* rhombohedral SSeSn4Te2 (R3m), +3.6% biaxial (11-20) strain at constant perpendicular cell length: PBEsol (remark: doubtful: the cells may differ in a second way, such as a distortion that only some of them made, so their differences needn't come from the stated change; without LO-TO splitting) highest optical phonon frequency at Γ 188 cm-1
* orthorhombic yttrium indium bismuth oxide (Y2InBiO7) (Ama2): SevenNet-0 (machine-learned potential) (remark: doubtful: the cell and its end members may not have kept one structure) Y3BiO7–In3BiO7 mixing energy (Cmcm endmembers as reference) -12.24 meV per atom
* cubic intermetallic TaMnIrAl (F-43m), +1.5% strain along [111], no Poisson relaxation: MACE-MPA-0 (machine-learned potential) total energy per atom referenced to zero strain 3.765 meV per atom, σ (uniaxial, tension positive) 5.495 GPa
* rhombohedral intermetallic Hf3W2 (R-3m), using the Ta3W2 cell parameters: PET-OMAD-S (machine-learned potential) (remark: without LO-TO splitting) highest optical phonon frequency at Γ 188 cm-1
* monoclinic silver gold gallium selenide (AgAuGa2Se4) (P2/m): MACE-MPA-0+D3(BJ) (machine-learned potential) isotropic aggregate V_S 0.995 km s⁻¹, θ_D from the mean sound velocity 108.8 K
* AlN (P63/mmc): HSE12 calculated E_g 6.75 eV [observed: AlN (2H, P63mc): band gap 6.2 eV (300 K)]
* rhombohedral intermetallic SrMgZn2 (R-3m), using the SrMgCu2 cell parameters: HISS lowest Γ-point phonon frequency excluding acoustic modes (imaginary reported as negative) 89.27 cm-1
* tetragonal intermetallic ScZrRuCo (P4mm), biaxially strained by -2.4% in the (100) plane: r2SCAN lowest Γ-point phonon frequency excluding acoustic modes (imaginary reported as negative) 120.3 cm-1
* cubic intermetallic Zn7Rh (Fm-3m): OFR2 atomic volume 13.5 A^3/atom
* trigonal scandium yttrium aluminum nitride (Sc2YAlN4) (P3m1): HSE06 atomic volume 13.8 A^3/atom
* monoclinic silver metaborate (C2/m): r2SCAN+rVV10 hole conductivity effective mass (directional harmonic mean) 2.039 m0
* triclinic Al4S3Se3 (P1): r2SCAN+rVV10 electron effective mass 0.51 m0
* InAl3AsSb3 (P3m1), on the lattice of InGa3AsSb3: r2SCAN lowest Γ-point phonon frequency excluding acoustic modes (imaginary reported as negative) 34.01 cm-1
* BaRuAs (P4/nmm), +2% biaxial strain in the (001) plane: HSE06 lowest Γ-point phonon frequency excluding acoustic modes (imaginary reported as negative) 62.04 cm-1
* rhombohedral vanadium silicide (V5Si) (R-3m): HSE06 bulk modulus 205 GPa
* CoSnCl5F (P1), at 0.5 GPa: HSE06 lattice parameter along the a axis 6.007 Å, unit cell dimension b 6.046 Å, unit-cell parameter c 6.382 Å, ρ 3.574 g/cm^3, mean nearest-neighbor separation 2.295 Å, shortest Co–neighbor distance in the first coordination shell 2.095 Å
* monoclinic As2Cs2Ga2O (C2/m), +4.5% shear deformation between [100] and [010]: r2SCAN total energy per atom referenced to zero strain 3.988 meV per atom, shear stress component 1.062 GPa
* zinc(II) selenide, ε_[001] = +3%, uniaxial: LDA total energy per atom referenced to zero strain 3.287 meV per atom, σ (uniaxial, tension positive) 1.684 GPa
* AlIn3O4Cl4 (Fmm2): r2SCAN+D3(BJ) hole conductivity effective mass (directional harmonic mean) 1.619 m0, maximum phonon frequency at Γ (simulation cell) 700.4 cm-1, InOCl–AlOCl mixing energy (Pmmn endmembers as reference) 31.69 meV per atom
* trigonal C4PtSi4Sn (P3m1), biaxially strained by +1.5% in the (11-20) plane: PET-OMat-S (machine-learned potential) (remark: without LO-TO splitting) highest optical phonon frequency at Γ 844 cm-1
* tetragonal intermetallic Ag2CuAl (P4/mmm): PET-MAD-S 1.6 (machine-learned potential) (remark: doubtful: it relaxed to a cell whose proportions differ from the given one's by over 8%) maximum phonon frequency at Γ (simulation cell) 272.3 cm-1
* tetragonal vanadium tantalum molybdenum carbide (V3Ta2MoC6) (P4mm): SevenNet-0 (machine-learned potential) (remark: without LO-TO splitting) highest optical phonon frequency at Γ 624 cm-1
* ZrAuIn (P63/mmc): PET-OMAD-S (machine-learned potential) E_form -0.49 eV per atom
* trigonal Cl6PbRbSb (P312), under an applied pressure of 1 GPa: r2SCAN atomic volume 33.1 A^3/atom